Computed values

crystal, symmetry, case, theory, volume [Å³/atom]
lithium barium indium antimonide LiBaInSb₂, I4̄m2, -, SOGGA11, 31
calcium indium antimonide CaIn₂Sb, C2/m, -, DFT (LDA), 25
NaSbOCl₄, C2/m, -, BEEF-vdW, 25
ordered Sn₀.₂₅Ge₀.₇₅, R3̄m, uniaxial [112̄0] strain of +3%, GFN1-xTB (tight binding), 27
Bi₂OS₂, P4/nmm, "biaxial ε_∥ = +1%, (001) plane", r²SCAN+D3(BJ), 22
Hf6NiGe2, P-62m, +1% uniaxial strain along [0001], hybrid DFT (HSE06), 19
VNb2, P-3m1, -, DFT (PBEsol), 16
La₆N₄SO, C2/m, -, DFT (r2SCAN), 19
Sc-Pd-Ga compound ScPdGa, Cmcm, -, SevenNet-0 (machine-learned potential), 18
NbTiGeSi3, C2, -, hybrid DFT (HSE06), 15
cadmium tin selenide Cd₅Sn₃Se₈, R3̄m, "biaxial ε_∥ = -3%, (0001) plane", optPBE-vdW, 25
ordered Cd₀.₂₅Zn₀.₇₅Se₀.₅Te₀.₅, Pm, "biaxial ε_∥ = -3.6%, (010) plane", Stillinger-Weber (force field), 26